Computed values

1. V_Ga near the Al2SiO5/GaN(0001) interface, depth 3.5 Å in the GaN, Ga-polar (0001) face against Al2SiO5, interface 1: HISS (remark: one site in one model; shallow levels aren't counted; the defect moves or rebonds away from this site; includes a wider rearrangement of the stack) energetically favoured charge state with E_F at the top of the GaN valence band 4 e, most stable defect charge when the Fermi energy is at the bottom of the GaN conduction band -3 e
2. interstitial O near SiO2-covered polar faces of GaN, 6.2 Å into the amorphous SiO2 from interface 1, the Ga face, (0001), of GaN against SiO2, bonded to 1 O + 1 Si at charge +1, bonded to 1 Ga + 1 Si at charge -2: HSE (remark: one site in one model; shallow levels aren't counted; its depth differs with its charge) energetically favoured charge state with E_F at the top of the GaN valence band 1 e, most stable defect charge when the Fermi energy is at the bottom of the GaN conduction band -2 e
3. an N vacancy with added H near the interface of Si3N4 on the polar faces of GaN, 1.4 Å into the GaN from interface 1, the Ga face, (0001), of GaN against Si3N4: r²SCAN (remark: one site in one model; shallow levels aren't counted; the passivant doesn't stay bonded at the defect; the defect moves or rebonds away from this site; a charge that is stable in HSE06 wasn't tried in r2SCAN; its depth differs with its charge) energetically favoured charge state with E_F at the top of the GaN valence band 2 e, most stable defect charge when the Fermi energy is at the bottom of the GaN conduction band 0.00 e
4. a Ga vacancy near the interface of pseudomorphic Al0.25Ga0.75N on GaN(0001), 4.2 Å into the Al0.25Ga0.75N from interface 1, the Ga face, (0001), of GaN against Al0.25Ga0.75N: HISS (remark: one site in one model; shallow levels aren't counted; the defect moves or rebonds away from this site; a broken-symmetry spin state) energetically favoured charge state with E_F at the top of the GaN valence band 4 e, most stable defect charge when the Fermi energy is at the bottom of the GaN conduction band -3 e
5. a Ga dangling bond (backed by three N) with added SH near the interface of HfO2 on GaN(0001), 0.7 Å into the GaN from interface 1, the Ga face, (0001), of GaN against HfO2: TASK (remark: one site in one model; shallow levels aren't counted; a lower structure may be missing; the passivant also bonds to other atoms; its depth differs with its charge) energetically favoured charge state with E_F at the top of the GaN valence band 2 e, most stable defect charge when the Fermi energy is at the bottom of the GaN conduction band 0.00 e
6. V_O–S pair near the Al2O3/GaN(0001) heterointerface, 0.8 Å deep in a-Al2O3 on Ga-face GaN (0001), interface 1: HSE (remark: one site in one model; shallow levels aren't counted; includes a wider rearrangement of the stack) energetically favoured charge state with E_F at the top of the GaN valence band 2 e, most stable defect charge when the Fermi energy is at the bottom of the GaN conduction band 0.00 e
7. interstitial H near the pseudomorphic Al0.5Ga0.5N/GaN(0001) interface, 2.4 Å into the Al0.5Ga0.5N from interface 1, the Ga face, (0001), of GaN against Al0.5Ga0.5N, bonded to 1 N at charge +1, bonded to 1 Al + 2 Ga at charge -1: HISS (remark: one site in one model; shallow levels aren't counted) energetically favoured charge state with E_F at the top of the GaN valence band 1 e, most stable defect charge when the Fermi energy is at the bottom of the GaN conduction band -1 e